SiBr4(ads) → SiBr3(ads) + Br(ads) on the Mo(110) surface by RPBE//rev-vdW-DF2 (remark: it probably has a faster way to split; no saddle, as the path falls straight to the products; a reactant or product has no intact minimum; further bonds break past the saddle) → energy of the proposed path's top relative to the gas-phase reactant -2.24 eV